DFT results

Task: estimate the DFT-r2SCAN result for La2MnPt3Sb4 (P-4m2).
Answer: size of the Mn NMR quadrupolar coupling CQ 16.6 MHz and highest nuclear quadrupole resonance frequency of manganese 4.99 MHz

Task: estimate the DFT-r2SCAN result for LaPd2In2 (I4/mmm, tetragonal).
Answer: occupation n_5d per La atom 1.8, occupied La 5d band center relative to the Fermi level -2.11 eV, occupation n_4f per La atom 0.2, occupied La 4f band center relative to the Fermi level -1.59 eV, occupation n_4d per Pd atom 9.3 and occupied Pd 4d band center relative to the Fermi level -3.13 eV

Task: estimate the DFT-r2SCAN result for ZrRuSi (Pnma, orthorhombic).
Answer: occupation n_4d per Zr atom 3.0, occupied Zr 4d band center relative to the Fermi level -2.45 eV, occupation n_4d per Ru atom 7.4, occupied Ru 4d band center relative to the Fermi level -2.69 eV, occupation n_3p per Si atom 2.9 and occupied Si 3p band center relative to the Fermi level -3.54 eV

Q: What does DFT-r2SCAN give for Zr2ZnIn (P4/mmm, tetragonal)?
A: The distance between the nearest zirconium and zinc atoms is 2.90 Å and the In–In nearest-neighbor distance is 3.10 Å.

Q: What does r2SCAN+U give for Rb2PuBr6 (Fm-3m, cubic)?
A: The average Bader volume per Rb atom is 31.9 Å3, the average Bader volume per Pu atom is 18.8 Å3 and the average Bader volume per Br atom is 41.3 Å3.

Q: What does DFT-r2SCAN give for LuTiGe (P4/nmm, tetragonal)?
A: The m(Lu) is -0.12 Bohr magnetons and the m(Ti) is 0.69 Bohr magnetons.

Q: What does DFT-r2SCAN give for KNa2O(OH) (I4mm, tetragonal)?
A: The size of the Na NMR quadrupolar coupling CQ is 3.16 MHz, the highest nuclear quadrupole resonance frequency of sodium is 1.74 MHz, the H-site Vzz is 2.60 ×10²¹ V/m², the EFG asymmetry (H) is 0.00, the size of the H NMR quadrupolar coupling CQ is 0.180 MHz and the highest nuclear quadrupole resonance frequency of hydrogen is 0.135 MHz.

Task: estimate the DFT-r2SCAN result for Tl2SrMgF6 (C2/m).
Answer: VB1–VB2 splitting 0.01 eV